| Compound | Space group | Method | Remark | Enthalpy of mixing ΔH_mix from the C2/m end members Li2Ba2ZrS5 and Li2Ba2ZrSe5 [meV atom⁻¹] |
|---|---|---|---|---|
| Li2Ba2ZrSe4S | Cm | optB88-vdW | doubtful: it includes the strain energy of another functional's geometry | 8.459 |
| monoclinic Ba2 Li2 S2 Se3 Zr1 | C2/m, monoclinic | DFT-HSE06 | doubtful: it includes the strain energy of another functional's geometry | 15.41 |